Calculated properties

optB88-vdW gives a substitutional Ir impurity at the W site in hexagonal Al5W [No. 182] (site fraction 1/8) (remark: doubtful: it includes the strain energy of another functional's geometry) an energy of substitution of -0.75 eV. MACE-MPA-0 (machine-learned potential) predicts that C substituting for N (next to 1 Hf and 5 Zr) in Hf3Zr2N5 [I4/mmm] (1 in 25) has an energy of substitution of 1.21 eV. DFT (PBEsol) predicts that a substitutional Cd impurity at the Al site (next to 4 Rh and 4 Ru) in tetragonal Al4RhRu3 [No. 123] (site fraction 1/16) has an energy of substitution of 2.80 eV. OFR2 predicts that Sb substituting for V in VIr3 [Pm-3m] (1 in 8) (remark: doubtful: it includes the strain energy of another functional's geometry) has an energy of substitution of 2.28 eV. HSE06 hybrid DFT predicts that a substitutional Co impurity at the Nb site in M-yttrium orthoniobate (site fraction 1/4) (remark: doubtful: it includes the strain energy of another functional's geometry) has an energy of substitution of 9.56 eV. HSE06 hybrid DFT gives a substitutional C impurity at the N site (next to 3 Ta and 3 V) in hexagonal N4NbTaV2 [No. 187] (site fraction 1/16) an energy of substitution of 1.44 eV. SCAN predicts that a substitutional I impurity at the Te site (next to 1 Nb and 2 W) in orthorhombic MoNbTe8W2 [No. 25] (site fraction 1/16) (remark: doubtful: it includes the strain energy of another functional's geometry) has an energy of substitution of -0.06 eV. HSE06 hybrid DFT predicts that Br substituting for Te (12-fold site) in Pd20Te7 [R-3] (1 in 14) (remark: doubtful: it includes the strain energy of another functional's geometry) has an energy of substitution of 2.05 eV. MACE-MPA-0 (machine-learned potential) predicts that a substitutional P impurity at the S site (site 1 of 5) in monoclinic Pb4S5SeSn2 [No. 6] (site fraction 1/20) (remark: doubtful: it includes the strain energy of another functional's geometry) has an energy of substitution of 1.44 eV. r²SCAN+SOC predicts that a substitutional Y impurity at the Sr site (9-fold site) in orthorhombic Ag2Sr5Zn [No. 69] (site fraction 1/20) (remark: doubtful: it includes the strain energy of another functional's geometry) has an energy of substitution of 0.44 eV. r²SCAN+D3(BJ) predicts that Ir substituting for Cu in chalcopyrite CuInS2 [I-42d] (1 in 8) (remark: doubtful: it includes the strain energy of another functional's geometry) has an energy of substitution of 2.91 eV. r²SCAN+rVV10 gives Mn substituting for Sc (3-fold site) in Sc2Ge3S3Te3 [R3m] (1 in 6) an energy of substitution of 1.94 eV. r2SCAN meta-GGA gives a substitutional Mg impurity at the Mn site in β-Al9Mn3Si (site fraction 1/6) an energy of substitution of 2.35 eV. DFT (PBEsol) gives a substitutional Ni impurity at the Cu site in rhombohedral CuIrMg2O6 [No. 146] (site fraction 1/4) an energy of substitution of -0.72 eV. optPBE-vdW gives a substitutional Ga impurity at the Ge site in orthorhombic BaGe2Rh3 [No. 74] (site fraction 1/12) (remark: doubtful: it includes the strain energy of another functional's geometry) an energy of substitution of 0.08 eV. MACE-MPA-0 (machine-learned potential) gives a substitutional Cr impurity at the Mo site in tetragonal MoSi2Ti2 [No. 127] (site fraction 1/6) an energy of substitution of 0.67 eV. DFT (PBEsol) predicts that As substituting for P in SrFe2P4 [I4/mmm] (1 in 16) has an energy of substitution of 0.77 eV. r²SCAN+SOC gives a substitutional Pd impurity at the Pt site in tetragonal Mo5NbPt2 [No. 115] (site fraction 1/8) an energy of substitution of 0.91 eV. r2SCAN meta-GGA predicts that Cd substituting for Al (next to 4 Sb) in In4Al3As2Sb5 [Cm] (1 in 9) has an energy of substitution of 0.75 eV. HSE06 hybrid DFT gives a substitutional Al impurity at the Si site in cubic dipalladium silicide [No. 225] (site fraction 1/8) (remark: doubtful: it includes the strain energy of another functional's geometry) an energy of substitution of -0.54 eV. PET-OMAD-S (machine-learned potential) gives a substitutional Mg impurity at the Sc site in tetragonal AlNb2Sc [No. 123] (site fraction 1/8) an energy of substitution of 0.76 eV. BEEF-vdW predicts that a substitutional Nb impurity at the W site in cubic O6Ra2ScW [No. 225] (site fraction 1/4) (remark: doubtful: it includes the strain energy of another functional's geometry) has an energy of substitution of -2.61 eV. r2SCAN meta-GGA predicts that a substitutional Pb impurity at the Pt site (site 1 of 2) in D024 Pt3Ti [No. 194] (site fraction 1/24) has an energy of substitution of 2.82 eV. r2SCAN meta-GGA gives a substitutional Zn impurity at the Si site in full-Heusler Co2FeSi (site fraction 1/8) an energy of substitution of 0.70 eV. DFT-LDA predicts that a substitutional Al impurity at the Si site (site 3 of 8) in monoclinic CGe7Si8 [No. 6] (site fraction 1/16) (remark: doubtful: it includes the strain energy of another functional's geometry) has an energy of substitution of 0.69 eV. DFT (PBEsol) predicts that Si substituting for As (site 1 of 5) in In4Al3P2As5 [Cm] (1 in 15) has an energy of substitution of 1.75 eV. rMS-RPBEl gives Pt on a lattice site in hexagonal close-packed nickel (site fraction 1/36) (remark: doubtful: it includes the strain energy of another functional's geometry) an energy of substitution of -0.21 eV. HSE06 hybrid DFT predicts that a substitutional In impurity at the Zr site in m-zirconium(IV) oxide (site fraction 1/16) has an energy of substitution of 8.65 eV. HSE06 hybrid DFT gives a substitutional W impurity at the Zr site in tetragonal Ge4HfNi2Zr [No. 99] (site fraction 1/4) an energy of substitution of 2.78 eV. r²SCAN+rVV10 predicts that a substitutional Ru impurity at the Hf site in cotunnite hafnium(IV) oxide (site fraction 1/8) has an energy of substitution of 9.45 eV. HSE06 hybrid DFT gives a substitutional As impurity at the O site (next to 2 Ti) in orthorhombic perovskite barium metatitanate (site fraction 1/24) an energy of substitution of 8.23 eV. PET-OMat-S (machine-learned potential) gives a substitutional Se impurity at the Sb site (site 2 of 8) in monoclinic Al3Ga4InSb8 [No. 8] (site fraction 1/24) an energy of substitution of -0.74 eV.